We ran PBE on Al₈GaInP₁₀ (Cm, no. 8) and found that its average distance from the P site to its 4 nearest neighbors is 2.404 Å. When monoclinic InGaAlP<sub>3</sub> (No. 8) is calculated with r2SCAN, the average distance from the P site to its 4 nearest neighbors is 2.429 Å. We ran r2SCAN on monoclinic In<sub>3</sub>Ga<sub>2</sub>AlP<sub>6</sub> (No. 8) and found that its average distance from the P site to its 4 nearest neighbors is 2.461 Å. We ran PBE on monoclinic Y<sub>4</sub>PO<sub>4</sub>Cl (No. 12) and found that its average distance from the P site to its 4 nearest neighbors is 2.952 Å. We ran PBEsol on monoclinic Ga<sub>2</sub>Al<sub>3</sub>P<sub>5</sub> (No. 5) and found that its average distance from the P site to its 4 nearest neighbors is 2.364 Å. When monoclinic In<sub>2</sub>Ga<sub>2</sub>P<sub>3</sub>Sb (No. 8) is calculated with PBE, the average distance from the P site to its 4 nearest neighbors is 2.504 Å. We ran r2SCAN on monoclinic In<sub>3</sub>AlP<sub>4</sub> (No. 6) and found that its average distance from the P site to its 4 nearest neighbors is 2.509 Å. When monoclinic InGa<sub>2</sub>AlP<sub>4</sub> (No. 8) is calculated with PBE, the average distance from the P site to its 4 nearest neighbors is 2.435 Å. When monoclinic InGa<sub>3</sub>Al<sub>2</sub>P<sub>6</sub> (No. 8) is calculated with PBE, the average distance from the P site to its 4 nearest neighbors is 2.418 Å. We ran PBEsol on monoclinic Ga<sub>2</sub>Al<sub>2</sub>N<sub>3</sub>P (No. 6) and found that its average distance from the P site to its 4 nearest neighbors is 2.253 Å. We ran PBE on Ca2Mg4PBi3 (Cm) and found that its average distance from the P site to its 4 nearest neighbors is 2.692 Å. When monoclinic GaAl<sub>5</sub>P<sub>6</sub> (No. 8) is calculated with r2SCAN, the average distance from the P site to its 4 nearest neighbors is 2.368 Å.